Nd$_{6}$RhTe$_{5}$ (neodymium rhodium telluride) in No. 12
functional: DFT (r2SCAN)
formation energy: -1.55 eV per atom

LaPd$_{2}$Ga intermetallic in No. 62
functional: DFT (r2SCAN)
shear modulus: 30 GPa
Young's modulus: 83 GPa